Computed values

DFT-PBEsol gives hexagonal tantalum diboride (biaxially strained by +2.4% in the (101̄0) plane, cell otherwise fixed) a density of states within about 0.2 eV of the Fermi level of 0.367 states/eV per atom, a mean Fermi velocity of 8.222 10⁵ m/s, an energy relative to the unstrained cell of 23.43 meV/atom and a mean in-plane stress, positive in tension of 16.40 GPa.